Simulation summary

1. 2H-WSe2 (P6_3/mmc), Sr_W: r2SCAN+rVV10 (remark: the spin is unsure) unpaired-electron count n_unp at a net charge of -2 2, local magnetic moment on the Sr atom in charge state -2, within its PAW sphere 0.07 Bohr magnetons
2. pseudomorphic Mg film on the bare TiN(100) surface: RPBE (remark: the same calculation in r2SCAN+rVV10 missed its lab check on wetting) layer 1 addition energy per atom, relative to the equilibrium bulk metal (negative: wets) 0.19 eV, incremental formation energy per atom of layer 2 vs. unstrained bulk metal 0.08 eV, incremental formation energy per atom of layer 3 vs. unstrained bulk metal 0.08 eV, areal energy cost of depositing the first monolayer from the bulk metal (negative if favorable) 0.33 J m-2, monolayer binding energy per adatom, relative to atoms in vacuum, for the first ML (> 0 if bound) 1.15 eV
3. ordered Hf0.5Zr0.5O2 (P2_1), H_i, ordered alloy: r2SCAN (remark: this charge state isn't settled) nearest-neighbour H–Zr distance, charge state -3 1.91 Å
4. the 180° domain wall on (100) in tetragonal PbTi0.667Hf0.333O3, one random arrangement of 180 sites: r2SCAN on r2SCAN+rVV10 geometries (remark: not checked against measurements; the walls aren't all flat) domain wall energy 125 mJ/m²
5. AlN(0001), with NH2 on three in four of the top Al atoms and NH3 on the rest, reaction N-H* + MoO2Cl2 → N-MoO2Cl* + HCl, 1.00 nm² cell, gas at 10 Pa: transition-state theory on HSE06-D3(BJ)//r2SCAN+rVV10 (remark: r2SCAN+rVV10 missed its lab check on sticking probabilities; a higher saddle may lie on the way; a lower path may exist; other bonds change too; the adsorbed by-product has given its proton to another atom; the polar slab has an unscreened field; the saddle may be that of another motion) log10 of the backward rate constant (s⁻¹) at 250 °C 1.5
6. (0001) surface of wurtzite CoO bearing 5.7 bridging OH groups per square nanometre, representing cobalt native oxide, reaction Ru(EtCp)2 → C14H17Ru* + H* (by C-H scission, and then H2O leaves to the gas, taking the surface's OH with it; Ru(EtCp)2 = bis(ethylcyclopentadienyl)ruthenium), slab cell with a surface area of 1.40 nm²: r2SCAN+rVV10 (remark: this method missed its lab check on barriers; an approximate top, which may be no true saddle; other bonds change too) activation barrier relative to the adsorbed state 0.92 eV, transition-state energy relative to the separated reactants -0.12 eV
7. alpha-quartz SiO2, V_O–H_i complex, charge +1, C1 symmetry, local vibrational mode: the highest of 2 found about its light atoms, mainly a stretch of Si-H: HSE06 at r2SCAN's lattice (remark: further local modes may be missing) harmonic frequency ω 2329 cm⁻¹
8. wurtzite GaN with Y on 16.7% of the cation sites, (0001) film at -1% biaxial strain, one quasi-random Ga40Y8N48 cell: r2SCAN+rVV10 average Born dynamical charge of Ga transverse to the c axis 2.65 e, mean Z*∥(Ga), parallel to c 2.77 e, average Born dynamical charge of Y transverse to the c axis 3.25 e, mean Z*∥(Y), parallel to c 3.46 e, average Born dynamical charge of N transverse to the c axis -2.75 e, mean Z*∥(N), parallel to c -2.88 e
9. the gas-phase reaction B(OMe)3 → BH(OMe)2 + HCHO: ωB97M-V//PBE0-D3(BJ) (remark: not checked against measurements) reaction enthalpy ΔHr at T = 298 K 209.6 kJ mol⁻¹, Gibbs free energy change of the reaction at 298 K and 1 bar 160 kJ mol⁻¹, Gibbs free energy change of the reaction at 500 K and 1 bar 125 kJ mol⁻¹, Gibbs free energy change of the reaction at 700 K and 1 bar 90 kJ mol⁻¹
10. amorphous GaZnO_x (Ga/Zn = 1/1), O atom (neighbours Ga at 1.85 Å (which has 4 O), Ga at 1.86 Å (5 O), Ga at 1.96 Å (4 O); 2.92 Å from the defect) at an O vacancy (charge +1; the missing O was bonded to 2 Ga and 1 Zn; nearest metals Ga at 1.8 Å, Ga at 1.9 Å, Zn at 2.6 Å, Ga at 3.5 Å and Ga at 3.8 Å): HSE06 on r2SCAN geometries (remark: not checked against measurements; a learned potential made the glass; this form is never the stable one in HSE06) ¹⁷O isotropic hfcc -32.4 MHz, ¹⁷O HFC tensor principal value of least magnitude -22.3 MHz, intermediate-magnitude principal value of the ¹⁷O hyperfine tensor -22.4 MHz, largest-magnitude principal value of the ¹⁷O hyperfine tensor -52.4 MHz
11. the reaction CoCp(CO)2(g) + 2 SiH4(g) → CoSi2(s) + 5/2 C2H2(g) + 2 CO(g) + 4 H2(g): RPBE//rev-vdW-DF2 (remark: this method missed its lab check, putting depositions too far uphill) ΔEel for the reaction 5.07 eV, free energy of reaction, ΔGr, at 200 °C and a partial pressure of 1 bar for each gas 1.08 eV, free energy of reaction, ΔGr, at 300 °C and a partial pressure of 1 bar for each gas 0.34 eV, free energy of reaction, ΔGr, at 400 °C and a partial pressure of 1 bar for each gas -0.40 eV
12. Si DB with three Si nearest neighbours near the interface of Si(001)/SiO2/Al2O3, 0.7 Å from the bottom SiO2/Si(001) interface (interface 4), on the Si side: HSE06 (remark: one site in one model) net spin magnetic moment in charge state 0 1 Bohr magnetons, shortest bond length of the Si atom, to Si, charge state 0 2.331 Å, IAO partial charge on Si (charge state 0) -0.04 e, Hirshfeld spin moment of the Si atom carrying the most spin, charge state 0 0.57 Bohr magnetons
13. a-In–Ga–Zn–O with cation ratio In:Ga:Zn = 2:1:1, Zn atom (bonded to 4 O; 3.53 Å from the defect) at interstitial H (charge +1; as a hydroxyl; nearest metals Zn at 2.4 Å, In at 2.6 Å, Zn at 2.6 Å, Ga at 2.7 Å and In at 2.8 Å): LAK on r2SCAN geometries (remark: such values missed their lab check; a learned potential made the glass; includes a lasting rearrangement of the glass) ⁶⁷Zn quadrupole coupling C_Q (eQV_zz/h) -14.0 MHz
14. β-Si3N4(0001) with surface densities of 6.0 nm⁻² for NH2 and 6.0 nm⁻² for NH, band of the bend of CH bonded to two C and Hf (the 2nd highest in wavenumber of 5 such; 3 modes per cell) at the reacting site after the step N-H* + Hf(MeCp)2Me(OMe) → N-Hf(MeCp)2(OMe)* + CH4, A_cell = 1.5 nm²: rev-vdW-DF2 (remark: such values missed their lab check in r2SCAN+rVV10; the product may have lower forms) intensity-weighted band center in the harmonic approximation 1228 cm⁻¹
15. Pca2₁ HfO2 with 12.5% Ti on the cation sites, film orientation (111), biaxial strain 0%, alloy model: one Hf28Ti4O64 SQS, domain state: single, tensor axes: 1 = long axis, 3 = P direction from the fluorite reference: PBEsol (remark: not checked against measurements) d33,f (clamped film, out-of-plane) -2.75 pm/V
16. bixbyite In2O3, Ir_In, minimum-energy configuration at every charge state: DD-r2SCAN (remark: the supercell may bias an open shell's anisotropy; not checked against measurements) lowest diagonal component of the elastic dipole tensor in its principal axes, for charge state +1 and a Fermi level at the valence band edge (positive if it swells the crystal) -7.0 eV, middle eigenvalue of the elastic dipole tensor, charge state +1, EF at the valence band maximum (positive for lattice expansion) -6.3 eV, maximum eigenvalue of the elastic dipole tensor Pij for q = +1 and EF = E_VBM (positive = expansive) -5.1 eV
17. CaF2 (Fm-3m), W_i: HSE06 (remark: a lower state may be missing; this method missed its lab check on levels) zero-phonon line for hole capture in charge state +2 4.74 eV, Franck–Condon shift for hole capture at charge +2 1.25 eV, mean phonon energy Eph for capture of a hole by the +2 charge state 55 meV, lower limit of the Huang-Rhys parameter for hole capture at q = +2 22.7, classical hole capture barrier from the configuration coordinate diagram (initial charge +2) 2.42 eV, luminescence peak if a centre of charge +2 captures a hole radiatively 3.48 eV
18. Rh on Ta's site in amorphous Ta39Al14N47, mean over sites: PBEsol on r2SCAN geometries (remark: not checked against measurements; a learned potential made the glass; some hops don't start from their lowest state; sites were chosen for an easy hop of the host's atom) migration barrier into a neighboring Ta vacancy 1.49 eV
19. the gas-phase reaction Ge(NMe2) → Ge + NMe2: a collision-limit estimate on ωB97M-V//PBE0-D3(BJ) (remark: not checked against measurements) log10(k∞,max/s⁻¹) at 200 °C -16.5, log10(k∞,max/s⁻¹) at 300 °C -10.7, log10(k∞,max/s⁻¹) at 400 °C -6.7
20. InGaZnO4 (amorphous, low density, 5.53 g/cm³), O atom (bonded to 1 In, 1 Ga and 1 Zn; 2.75 Å from the defect) at an O vacancy holding two H (charge 0; as two H on metals; the missing O was bonded to 1 Ga and 2 Zn; nearest metals Zn at 1.7 Å, Ga at 2.2 Å, Zn at 2.6 Å, Zn at 3.3 Å and Ga at 3.7 Å): LAK on r2SCAN geometries (remark: such values missed their lab check; a learned potential made the glass; includes a lasting rearrangement of the glass) ¹⁷O C_Q 3.70 MHz
21. dissociation of an isolated SO2Cl2 molecule into SOCl2 and O⁻ upon capture of a free electron: ωB97M-V//ωB97X-D3(BJ) (remark: not checked against measurements) thermochemical onset at 0 K 2.49 eV
22. gas-phase reaction Bi(OEt)3 + NH3 → Bi(NH2)(OEt)2 + EtOH: transition-state theory on ωB97M-V//PBE0-D3(BJ) (remark: not checked against measurements; the saddle lies below the separated products; the barrier from the reactants' complex may be much higher) log10(k′/s⁻¹), with k′ the pseudo-first-order rate constant at 100 Pa co-reactant and 200 °C -2.4, log10(k′/s⁻¹), with k′ the pseudo-first-order rate constant at 100 Pa co-reactant and 300 °C -1.7, log10(k′/s⁻¹), with k′ the pseudo-first-order rate constant at 100 Pa co-reactant and 400 °C -1.1
23. monoclinic HfO2, C_O–C_O complex, charge -1, spin 1/2, on the O site with 4 Hf at a mean 2.20 Å and the O site with 3 Hf at a mean 2.08 Å, about C1 symmetry, nucleus: Hf with 5 O at 2.03 to 2.21 Å and 2 C at 2.14 to 2.17 Å, 2.14 Å from the atom with the most spin: r2SCAN on HSE06 geometries Voronoi spin population of the atom 0.009 electrons
24. an adlayer of Al(CH3) on Ru(0001), 1.02 nm² cell: rev-vdW-DF2 (remark: at best metastable in rev-vdW-DF2; a forced packing, past saturation) surface work function at 12.8 adsorbates/nm² 3.64 eV, mean Bader partial charge summed over each adsorbate, at 12.8 adsorbates per square nanometer 1.03 e, surface work function at 13.8 adsorbates/nm² 3.76 eV, mean Bader partial charge summed over each adsorbate, at 13.8 adsorbates per square nanometer 0.89 e
25. gas-phase reaction MoOCl4 → MoOCl3 + Cl: r2SCAN-D4//PBE0-D3(BJ) reaction enthalpy ΔrH at T = 298 K 229.8 kJ mol⁻¹
26. the gas-phase dissociative ionization e⁻ + GaHEt2 → GaHEt + C2H5⁺ + 2 e⁻: PBE0-D3(BJ)//ωB97X-D3(BJ) (remark: not checked against measurements) thermochemical onset at 0 K 11.02 eV
27. amorphous Al2O3 film surface with an areal OH density of 7.2/nm², reaction O-H* + MoO2Br2 → O-MoO2Br* + HBr at a full inhibitor layer of (dimethylamino)trimethylsilane (bound by SiMe3(NMe2) + H* → SiC3H9* + C2H7N; 2.7 per nm²), less one molecule per cell,, 1.11 nm² supercell, gas pressure 10 Pa: transition-state theory on rev-vdW-DF2//r2SCAN+rVV10 (remark: not checked against measurements; one patch of a glass that a learned potential made; the slab has a lower form; with estimated vibrations) log₁₀ of the net reaction rate per surface site (s⁻¹) at 250 °C, side reactions ignored 4.1, log₁₀ of the net reaction rate per surface site (s⁻¹) at 400 °C, side reactions ignored 3.8, log₁₀ of the net reaction rate per surface site (s⁻¹) at 550 °C, side reactions ignored 3.3
28. rutile SnO2, F_O, net charge +1 e: r2SCAN F displacement from the ideal lattice site 0.02 Å
29. Si-doped InAs (F-43m, 6.6×10²⁰ cm⁻³, 3.7% of In sites substituted), without spin-orbit coupling, r2SCAN+rVV10 cell size and shape kept as before doping, periodically spaced neutral dopants: TASK on r2SCAN geometries (remark: not checked against measurements) electron–dopant scattering potential (rms matrix element × cell volume) for states 0.60 Å⁻¹ apart and 1.21 eV from the band edge 250 eV Å³
30. amorphous In-Ga-Zn oxide (In:Ga:Zn = 3:1:2), O atom (bonded to 1 In, 1 Ga and 2 Zn at 1.87 to 2.30 Å), defect-free, quenched sample 1: r2SCAN (remark: such values missed their lab check; a learned potential made the glass; the sign means little, as η is near 1) ¹⁷O C_Q 2.81 MHz, quadrupole asymmetry parameter η 0.91
31. first intermediate in the aqueous cleavage of the Ti-N bond of Ti(NH2)3-NHTi(NH2)3 (a cluster model of a nitrogen-rich nitride of Ti) by HF with H3O⁺, 3 further explicit waters, etchant at 1 mol/L, its parts already together, a path on which the metal first binds the new group; at this point: with the bond whole and a new group other than water on the metal: ωB97M-V/SMD//B3LYP-D4 Ti-N Wiberg bond order (bond to the leaving group) 0.51, IAO-derived charge of the titanium center 1.41 e, IAO partial charge of the leaving nitrogen atom -0.92 e
32. 2×1 reconstruction of the clean Ge(001) surface, reaction Si3H8(g) → Si2H5* + SiH3* (dissociative adsorption; the two halves go to facing atoms of two dimer rows) at whichever two nearby dimer atoms give the lowest path (bare Ge and bare Ge), lateral cell area of 2.56 nm²: HSE06-D3(BJ)//r2SCAN+rVV10 (remark: not checked against measurements) E_ads before reaction (negative = bound) -0.92 eV, energy of the product relative to the separated reactants -1.82 eV, reaction energy at the most stable site found, from separated reactants to product -2.38 eV